Calculated properties

DFT-PBE run on cubic Ru3W in Pm-3m finished: bulk modulus B = 319 GPa
DFT (LDA) run on monoclinic F5Mo2 in C2/c, at the lattice parameters of Cr2F5 finished: spin polarisation near the Fermi level = 0.04 %
r²SCAN+D3(BJ) run on monoclinic PtSe4Ta in P2/m finished: D_calc = 8.444 g cm⁻³, avg. NN distance rNN = 2.546 Å, unit-cell edge length a = 5.958 Å, unit-cell edge length b = 3.640 Å, unit cell dimension c = 6.274 Å, angle between the a and c axes of the conventional cell = 90.23 deg
DFT-PBE run on Ruddlesden-Popper Fe2O6Sr3, ε_biax = +2.4% in the (110) plane, all other strains zero finished: avg. NN distance rNN = 2.143 Å, minimum distance from O to its nearest neighbors = 1.944 Å, maximum first-shell bond length around oxygen = 1.998 Å
DFT-PBE run on tetragonal ordered BaHg0.5Zn0.5O2 in P4/mmm, +1% (001) biaxial strain finished: elastic strain energy = 1.523 meV/atom, mean in-plane stress σ∥ (positive = tensile) = 1.393 GPa
DFT-PBEsol run on trigonal MgSe3Te3Zn5 in P3m1 finished: bulk modulus B = 52 GPa
RPBE run on half-Heusler BiLuPt in F-43m finished: lowest Γ-point phonon frequency excluding acoustic modes (imaginary reported as negative) = 106.5 cm⁻¹
rSCAN run on LiHTa2O6 in R3 (remark: doubtful: it includes the strain energy of another functional's geometry) finished: E_f = -2.39 eV per atom
DFT-PBE run on hexagonal Gd2In in P6_3/mmc finished: magnetic moment per atom = 5.00 μB/atom
DFT-PBE run on orthorhombic FeNi9Pt2 in Cmmm, ε_biax = +4.5% in the (001) plane, all other strains zero finished: near-Fermi-level density of states (DOS, window half-width ≈ 0.4 eV) = 1.384 states/eV per atom, spin polarisation near the Fermi level = -61.92 %, maximum local spin moment = 3.002 μ_B, elastic strain energy = 56.31 meV/atom, mean in-plane stress σ∥ (positive = tensile) = 15.27 GPa
DFT-PBE run on Ba2BiTaO6 in R-3, +1.6% biaxial strain in the (10-10) plane (remark: doubtful: the cells may differ in a second way, such as a distortion that only some of them made, so their differences needn't come from the stated change) finished: elastic strain energy = 2.412 meV/atom, mean in-plane stress σ∥ (positive = tensile) = 2.197 GPa
DFT-PBE run on Zr3TiS8 in Amm2 finished: calculated bandgap = 0.50 eV
DFT (LDA) run on alpha-SnSe in Pnma, -0.8% biaxial strain in the (100) plane finished: elastic strain energy = 0.991 meV/atom, mean in-plane stress σ∥ (positive = tensile) = -0.777 GPa
PW91 run on tetragonal Sr2AlTaO6 (strontium aluminum tantalate) in P4/mmm, at the lattice parameters of Sr2ScTaO6 (remark: doubtful) finished: reciprocal of the direction-averaged inverse hole effective mass = 1.305 m₀
GW (G0W0@PBE) run on B3 zinc(II) oxide, uniaxially strained by -0.8% along [111] finished: calculated smallest valence-to-conduction band gap at the same k-point = 1.669 eV [lab value: unstrained ZnO (zinc blende, F-43m): band gap 3.27 eV]
revPBE run on BiCl3 (bismuth trichloride), two-dimensional structure, uniaxial ΔL/L0 = -1.6% along the in-plane direction orthogonal to a shortest lattice vector (remark: doubtful) finished: reciprocal of the direction-averaged inverse hole effective mass = 9.220 m₀